Calculated properties

Crystal	Space group	System	Method	Remark	Result
amorphous multicomponent oxide with In, Ga and Zn cations in a mole ratio of 1:3:6	-	O atom (bonded to 3 In at 2.09 to 2.28 Å), defect-free, quenched sample 8	r2SCAN with semicore states	such values missed their lab check; a learned potential made the glass	nuclear quadrupole coupling constant C_Q of ¹⁷O 5.33 MHz
diamond cubic Si	Fd-3m	In on Si's site next to interstitial Ni, net spin 1 μB at charge 0 and 0 μB at charge -1, in a metastable form at charge 0	DFT-HSE06	such energies were too low in their lab check	classical (Franck-Condon) emission energy for radiative electron capture at charge 0 0.78 eV; vertical photoionization energy for electron emission from charge state -1 0.96 eV; vertical emission energy for radiative capture of a hole by the defect in charge state -1 0.18 eV; vertical excitation energy from the VBM to the defect level, initial charge state 0 0.36 eV
diamond(111), with one H on each top C atom	-	recoil ejection of C from the surface, kick along the outward normal to the C atom, which has 4 C-C bonds to the surface and lies 1.59 Å below the highest atom, 0.88 nm² cell at 0 K	RPBE on r2SCAN geometries	the same calculation in r2SCAN missed its lab check on differences between elements' cohesive energies	rigid dissociation energy for loss of neutral C (no atoms relaxed) 14.88 eV
gaseous ReMe	-	name: methylrhenium	G0W0@ωB97X-D3(BJ)//ωB97X-D3(BJ)	not checked against measurements	ionisation energy of occupied level 7, counted from the highest, degenerate levels grouped 22.0 eV
SiO$_{2}$(101) (α-cristobalite, 4.9 single silanols/nm²)	-	band of the torsion of CH3 bonded to N (mixed with the skeletal bend at Hf bonded to three N and two O; skeletal bend at N bonded to two C and Hf; one mode per cell) at the reacting site after the step O-H* + HfCp(NMe2)3 → O-Hf(NMe2)3* + CpH, 1.6 nm² cell	DFT-PBEsol	such values missed their lab check in r2SCAN+rVV10; the product may have lower forms; less sure, as it couples to atoms that were held	wave number (harmonic) 282 1/cm
aqueous cleavage of the Si-O bond of Si(OH)2-O in the ring Si(OH)2O(SiH2O)3 (a cluster model of SiO2) by two HF	-	3 further explicit waters, etchant at 1 mol/L, its parts already together, associative path	B3LYP-D4/C-PCM	this method missed its lab check	Gibbs free energy increase at 25 °C between the two points that define the ωB97M-V barrier 59.3 kJ mol⁻¹
m-zirconia	-	$\mathrm{Sc_{Zr}}$-$\mathrm{Sc_{Zr}}$ associate, in its lowest form at each charge	DD-r2SCAN	not checked against measurements	Ω$_{rel}$ at q = 0 -0.8 Å3; dE_f/dε for biaxial strain in the (001) plane, tension positive, q = 0 4 meV/%; strain derivative of the defect formation energy under uniaxial tension along [100], charge state 0 -22 meV/%
elementary step HCOOH* → HCO* + OH* over Rh(211) at a (Cp) precoverage of 1.7 per nm²	-	1.78 nm² cell	harmonic transition-state theory on optB88-vdW//rev-vdW-DF2	the same calculation in rev-vdW-DF2 missed its lab check on clean surfaces' barriers; the search may have missed a lower arrangement of the layer; any barrier to entering the layer is left out	base-10 logarithm of the reaction probability per incident gas molecule at 300 °C, if not blocked by the layer -0.8